Calculated properties

Within DFT-r2SCAN, Au₆BaGe [R3̄m] is found to have a heat of formation of -0.32 eV atom⁻¹.
Within WC, Y4InSe2S [I4/mmm] (remark: doubtful: it includes the strain energy of another functional's geometry) is found to have a heat of formation of -1.58 eV atom⁻¹.
Within DFT-r2SCAN, CaGeZn [P6̄2m] is found to have a heat of formation of -0.55 eV atom⁻¹.
Within r2SCAN+SOC, AlHRbSb [R3m] (remark: doubtful: it includes the strain energy of another functional's geometry) is found to have a heat of formation of -0.46 eV atom⁻¹.
Within r2SCAN+SOC, As₂CaCu₂F₂Pb [Imma] (remark: doubtful: it includes the strain energy of another functional's geometry) is found to have a heat of formation of -1.40 eV atom⁻¹.
Within DFT-HSE06, Ge₂PtRh [Pmn2₁] (remark: doubtful: it includes the strain energy of another functional's geometry) is found to have a heat of formation of -0.73 eV atom⁻¹.
ordered W₀.₅Mo₀.₅ [Fd3̄m] was studied in DFT-HSE06 (remark: doubtful: it includes the strain energy of another functional's geometry), where its heat of formation equals 0.00 eV atom⁻¹.
Within DFT-PBEsol, LaTe₃Zr [C2/m] is found to have a heat of formation of -1.21 eV atom⁻¹.
Within PET-OMAD-S (machine-learned potential), AuBaMg [P6̄2m] is found to have a heat of formation of -0.49 eV atom⁻¹.
Within BEEF-vdW, ordered In₀.₈Al₀.₂As [I4̄] (remark: doubtful: it includes the strain energy of another functional's geometry) is found to have a heat of formation of -0.26 eV atom⁻¹.
Al₃Ca₂Ge₂PdSr [Amm2] was studied in DFT-r2SCAN, where its heat of formation equals -0.65 eV atom⁻¹.
Within PET-OMat-S (machine-learned potential), CrCu₃Pd₃ [P6₃/m] (remark: not the ground state) is found to have a heat of formation of -0.01 eV atom⁻¹.
Within DFT-r2SCAN, BaNbO₆Rh [P312] is found to have a heat of formation of -2.14 eV atom⁻¹.
Within r2SCAN+D3(BJ), SbVS4 [C2/m] is found to have a heat of formation of -0.70 eV atom⁻¹.
AgCa₃In₂ [P4/mmm] was studied in rev-vdW-DF2 (remark: doubtful: it includes the strain energy of another functional's geometry), where its heat of formation equals -0.45 eV atom⁻¹.
Within DFT-r2SCAN, a 2D sheet of Mo₂NbS₁₀Ta₂ [Cm] (1 ML) (remark: doubtful: it includes the strain energy of another functional's geometry) is found to have a heat of formation of -1.12 eV atom⁻¹.